Calculated properties

Ba2ZrTiO6 in Fm-3m by DFT (r2SCAN) -> lowest Γ-point phonon frequency excluding acoustic modes (imaginary reported as negative) 120.3 1/cm, average high-frequency dielectric constant 5.130, direction-averaged n(0) 2.265, birefringence (n<sub>e</sub> − n<sub>o</sub>) 0.000